Computed values

interface between AlPt and amorphous hafnium silicate | r2SCAN with HSE06 band edges (remark: a learned potential made the glass; doubtful) | Schottky barrier Φ$_{p}$: 4.37 eV
trigonal silicon ditelluride (0001) on top of cubic zinc sulfide (111)A | r2SCAN+rVV10 (remark: this method failed a lab check: work of separation) | work of separation: 0.388 J/m^2
I4/mmm HfH2(101) on F-43m BeS(110) | r2SCAN+rVV10 with HSE06 band edges (remark: this method failed a lab check: a barrier's change between two metals on one substrate) | Schottky barrier Φ$_{n}$: 1.39 eV | Schottky barrier Φ$_{p}$: 2.69 eV
Sc$_{3}$ZnO (Pm$\bar{3}$m) | r2SCAN meta-GGA | cell volume per atom: 16 Å3/atom
fcc copper(100) on top of cubic strontium oxide (100) | r2SCAN+rVV10 (remark: this method failed a lab check: work of separation) | work of separation: 0.921 J/m^2
orthorhombic InSbS$_{3}$(001)/monoclinic Al$_{2}$Ge$_{2}$O$_{7}$(100) heterointerface | r2SCAN+rVV10 with HSE06 band edges | valence band offset E$_{v}$(InSbS$_{3}$) − E$_{v}$(Al$_{2}$Ge$_{2}$O$_{7}$): 2.78 eV | conduction band offset E$_{c}$(InSbS$_{3}$) − E$_{c}$(Al$_{2}$Ge$_{2}$O$_{7}$): -0.723 eV
rock-salt terbium arsenide (100) on top of cubic lithium iodide (100) | r2SCAN+rVV10 | shortest interatomic distance across the interface: 2.66 Å | interfacial dipole shift: 0.0742 eV
P-3m1 MgCl2(0001) on P63mc InN(0001)A | r2SCAN+rVV10 | work of separation: 0.0700 J/m^2 | shortest interatomic distance across the interface: 2.08 Å
InGaAs (In fraction 0.9375)/InAlP (In fraction 0.75) interface, strained to In$_{0.625}$Al$_{0.375}$As (001) | HSE06 + spin-orbit coupling | conduction band offset E$_{c}$(In$_{0.75}$Al$_{0.25}$P) − E$_{c}$(In$_{0.9375}$Ga$_{0.0625}$As): 0.791 eV | valence band offset E$_{v}$(In$_{0.9375}$Ga$_{0.0625}$As) − E$_{v}$(In$_{0.75}$Al$_{0.25}$P): 0.535 eV | calculated E$_{g}$(In$_{0.9375}$Ga$_{0.0625}$As): 0.341 eV | calculated E$_{g}$(In$_{0.75}$Al$_{0.25}$P): 1.67 eV
cubic calcium selenide (100) on top of rhombohedral bismuth selenide (0001) | r2SCAN+rVV10 | work of separation: 0.304 J/m^2 | shortest interatomic distance across the interface: 3.28 Å | interfacial dipole shift: -0.251 eV
amorphous Si$_{0.7}$Ge$_{0.3}$O$_{2}$ gate dielectric on gallium nitride | r2SCAN with hybrid band edges (remark: a learned potential made the glass; this method failed a lab check: barrier for electrons) | CBO (Si$_{0.7}$Ge$_{0.3}$O$_{2}$ relative to GaN): 2.22 eV
fcc gold(110)/cubic cesium lead bromide (110) Schottky contact, coincidence cell 2 | r2SCAN+rVV10 with HSE06 band edges (remark: this method failed a lab check: a barrier's change between two metals on one substrate) | Schottky barrier Φ$_{p}$: 0.756 eV